Simulation summary

Au2 Mg3 Zn1 (P-3m1), (10-10) face by DFT (r2SCAN) => electron work function 3.8 eV
Sr2Rh2Al (C2/c), (11-1) surface by DFT (r2SCAN) => electron work function 2.6 eV
Al3 La4 O10 (I4/mmm), (114) face by DFT (PBEsol) => electron work function 3.2 eV
Hf1 O1 Zr1 (P2_1/c), (001) face by DFT (r2SCAN) => electron work function 3.2 eV
SrPtSn (Pnma), (100) surface by r2SCAN+rVV10 => electron work function 2.5 eV
Pd1 Se1 (P4_2/m), (111) face by DFT (r2SCAN) => electron work function 5.0 eV
Al1 In1 Pd2 (P4/mmm), (110) face by DFT (PBEsol) => electron work function 4.7 eV
La4O (Pm-3m), (111) surface by r2SCAN+rVV10 => electron work function 3.4 eV
Cu2 In5 Zr4 (P2/m), (10-3) face by DFT (r2SCAN) => electron work function 4.0 eV
Cu4 La1 Y5 (P4/mmm), (110) face by DFT (r2SCAN) => electron work function 3.1 eV
Co1 Fe1 (R-3m), (01-12) face by DFT (r2SCAN) => electron work function 5.1 eV
Cr1 Ru3 (P6_3/mmc), (10-10) face by DFT (r2SCAN) => electron work function 4.6 eV